With r²SCAN, we obtain for NbZr<sub>2</sub> (P6/mmm, hexagonal) (on the lattice of HfZr2) an avg. NN distance r<sub>NN</sub> of 2.970 Å and an average Nb-site bond length (14 nearest neighbors) of 3.264 Å.

With PBEsol, we obtain for CaIrGe<sub>2</sub> (R-3m, rhombohedral) (on the lattice of SrIrGe2) an avg. NN distance r<sub>NN</sub> of 2.679 Å and an average Ca-site bond length (6 nearest neighbors) of 3.078 Å.

Calculations on Li<sub>2</sub>BaTiO<sub>4</sub> (I-42m, tetragonal) (+1.5% uniaxial strain along [001], other dimensions held) with r²SCAN yield an avg. NN distance r<sub>NN</sub> of 1.998 Å, a shortest O–neighbor distance in the first coordination shell of 1.828 Å and a longest O bond length in the first coordination shell of 1.828 Å.

With r²SCAN, we obtain for InGa<sub>5</sub>As<sub>6</sub> (Pmm2, orthorhombic) (on the lattice of InGa5P6) an avg. NN distance r<sub>NN</sub> of 2.376 Å and an average As-site bond length (4 nearest neighbors) of 2.395 Å.

With r²SCAN, we obtain for HfZrSi (P4/nmm, tetragonal) (on the lattice of HfTiSi) an avg. NN distance r<sub>NN</sub> of 2.627 Å and an average Zr-site bond length (8 nearest neighbors) of 2.706 Å.

With r²SCAN, we obtain for Sr2AgCd (Amm2) (on the lattice of Sr2AgZn) an avg. NN distance r<sub>NN</sub> of 3.103 Å and an average Cd-site bond length (2 nearest neighbors) of 2.836 Å.

With r²SCAN, we obtain for GeSi<sub>7</sub> (P3m1, trigonal) (-1.5% biaxial strain in the (10-10) plane, other dimensions held) an avg. NN distance r<sub>NN</sub> of 2.335 Å, a shortest Ge–neighbor distance in the first coordination shell of 2.350 Å and a longest Ge bond length in the first coordination shell of 2.380 Å.

Calculations on InAl<sub>2</sub>P<sub>2</sub>As (Cm, monoclinic) (on the lattice of InAl2P2Sb) with r²SCAN yield an avg. NN distance r<sub>NN</sub> of 2.471 Å and an average As-site bond length (4 nearest neighbors) of 2.569 Å.

Calculations on MgLaZn<sub>2</sub>Cd (I-4m2, tetragonal) (on the lattice of MgLaZn2In) with r²SCAN yield an avg. NN distance r<sub>NN</sub> of 2.752 Å and an average Cd-site bond length (4 nearest neighbors) of 2.758 Å.

Calculations on LaAu2Zn3 (P6/mmm) (on the lattice of LaRh2Zn3) with r²SCAN yield an avg. NN distance r<sub>NN</sub> of 2.674 Å and an average Au-site bond length (6 nearest neighbors) of 2.583 Å.

With HSE06, we obtain for CdTl2SiSe4 (I-42m) (on the lattice of MgTl2SiSe4) an avg. NN distance r<sub>NN</sub> of 2.586 Å and an average Cd-site bond length (4 nearest neighbors) of 2.663 Å.

With PBEsol, we obtain for Ru<sub>4</sub>PtNi (Cmmm, orthorhombic) (on the lattice of Fe4PtNi) an avg. NN distance r<sub>NN</sub> of 2.517 Å and an average Ru-site bond length (12 nearest neighbors) of 2.553 Å.

With r²SCAN, we obtain for Rb<sub>2</sub>TeO<sub>2</sub>F<sub>4</sub> (I4/m, tetragonal) (-2.4% uniaxial strain along [001], other dimensions held) an avg. NN distance r<sub>NN</sub> of 2.132 Å, a shortest O–neighbor distance in the first coordination shell of 1.805 Å and a longest O bond length in the first coordination shell of 1.805 Å.

Calculations on In<sub>5</sub>P<sub>2</sub>As<sub>2</sub>Sb (Cm, monoclinic) (+1.6% uniaxial strain along [100], other dimensions held) with r²SCAN yield an avg. NN distance r<sub>NN</sub> of 2.619 Å, a shortest P–neighbor distance in the first coordination shell of 2.580 Å and a longest P bond length in the first coordination shell of 2.604 Å.

With r²SCAN, we obtain for LaSc<sub>2</sub>In<sub>2</sub>N<sub>5</sub> (Imm2, orthorhombic) (on the lattice of YSc2In2N5) an avg. NN distance r<sub>NN</sub> of 2.231 Å and an average La-site bond length (6 nearest neighbors) of 2.446 Å.

Calculations on VCu<sub>2</sub> (Immm, orthorhombic) (on the lattice of VNi2) with PBEsol yield an avg. NN distance r<sub>NN</sub> of 2.475 Å and an average Cu-site bond length (12 nearest neighbors) of 2.494 Å.

Calculations on CaScTeSe (R3m, rhombohedral) (on the lattice of CaYTeSe) with r²SCAN yield an avg. NN distance r<sub>NN</sub> of 2.938 Å and an average Sc-site bond length (6 nearest neighbors) of 2.944 Å.

With PBEsol, we obtain for Na<sub>2</sub>CuAg<sub>3</sub>Cl<sub>6</sub> (C2, monoclinic) (-3.6% biaxial strain in the (100) plane, other dimensions held) an avg. NN distance r<sub>NN</sub> of 2.431 Å and a longest Na bond length in the first coordination shell of 2.707 Å.

Calculations on yttrium vanadate (I4<sub>1</sub>/amd, tetragonal) (+1.5% uniaxial strain along [001], other dimensions held) with r²SCAN yield an avg. NN distance r<sub>NN</sub> of 1.814 Å, a shortest V–neighbor distance in the first coordination shell of 1.716 Å and a longest V bond length in the first coordination shell of 1.716 Å.

With PBEsol, we obtain for vanadium(II) sulfide (Pnma, orthorhombic) (+1.5% shear strain between [001] and [100]) an avg. NN distance r<sub>NN</sub> of 2.304 Å, a shortest S–neighbor distance in the first coordination shell of 2.291 Å and a longest S bond length in the first coordination shell of 2.488 Å.

Calculations on Zn<sub>2</sub>Sb (P6<sub>3</sub>/mmc, hexagonal) (on the lattice of Au2Sb) with PBEsol yield an avg. NN distance r<sub>NN</sub> of 2.745 Å and an average Zn-site bond length (7 nearest neighbors) of 2.805 Å.

With PBEsol, we obtain for Sr<sub>4</sub>ZnCdAs<sub>4</sub> (Cm, monoclinic) (on the lattice of Ca4ZnCdAs4) an avg. NN distance r<sub>NN</sub> of 2.708 Å and a mean distance between the Sr site and its first-shell neighbors of 3.043 Å.

With r²SCAN, we obtain for Ge7Si (Cm) (+4.5% shear strain between [100] and [010]) an avg. NN distance r<sub>NN</sub> of 2.423 Å, a shortest Ge–neighbor distance in the first coordination shell of 2.403 Å and a longest Ge bond length in the first coordination shell of 2.467 Å.

With r²SCAN, we obtain for Ag<sub>2</sub>Cu<sub>5</sub>Al (I4/mmm, tetragonal) (on the lattice of Ag2Zn5Al) an avg. NN distance r<sub>NN</sub> of 2.772 Å and an average Cu-site bond length (12 nearest neighbors) of 2.775 Å.

With r²SCAN, we obtain for HfTi<sub>2</sub>B<sub>6</sub> (P6/mmm, hexagonal) (on the lattice of HfZr2B6) an avg. NN distance r<sub>NN</sub> of 2.037 Å and an average Ti-site bond length (12 nearest neighbors) of 2.531 Å.

With HSE06, we obtain for LaFeF6 (Fm-3m) (+1.6% biaxial strain in the (110) plane, other dimensions held) an avg. NN distance r<sub>NN</sub> of 2.003 Å, a shortest Fe–neighbor distance in the first coordination shell of 1.949 Å and a longest Fe bond length in the first coordination shell of 1.962 Å.

Calculations on Mn<sub>2</sub>SnS<sub>4</sub> (Cmmm, orthorhombic) (+0.75% shear strain between [010] and [100]) with HSE06 yield an avg. NN distance r<sub>NN</sub> of 2.564 Å, a shortest Sn–neighbor distance in the first coordination shell of 2.537 Å and a longest Sn bond length in the first coordination shell of 2.556 Å.

With HSE06, we obtain for K<sub>2</sub>S<sub>2</sub>O<sub>5</sub> (P2<sub>1</sub>/m, monoclinic) (-2.25% biaxial strain in the (001) plane, other dimensions held) an avg. NN distance r<sub>NN</sub> of 1.751 Å, a shortest K–neighbor distance in the first coordination shell of 2.653 Å and a longest K bond length in the first coordination shell of 2.986 Å.

With r²SCAN, we obtain for LiRhS<sub>2</sub> (P-3m1, trigonal) (+3% shear strain between [0001] and [1-100]) an avg. NN distance r<sub>NN</sub> of 2.439 Å, a shortest Rh–neighbor distance in the first coordination shell of 2.386 Å and a longest Rh bond length in the first coordination shell of 2.397 Å.

Calculations on Cs2PoI6 (I4/m) (+4.5% biaxial strain in the (001) plane, other dimensions held) with r²SCAN yield an avg. NN distance r<sub>NN</sub> of 3.289 Å, a shortest Po–neighbor distance in the first coordination shell of 3.019 Å and a longest Po bond length in the first coordination shell of 3.028 Å.

Calculations on YNiGe (P63/mmc) (on the lattice of YNiSi) with PBEsol yield an avg. NN distance r<sub>NN</sub> of 2.516 Å and an average Ge-site bond length (3 nearest neighbors) of 2.269 Å.

With r²SCAN, we obtain for RbK2NaBr4 (P2/m) ((001) in-plane biaxial strain of +3%, no out-of-plane cell relaxation) an avg. NN distance r<sub>NN</sub> of 3.281 Å, a shortest Br–neighbor distance in the first coordination shell of 3.206 Å and a longest Br bond length in the first coordination shell of 3.477 Å.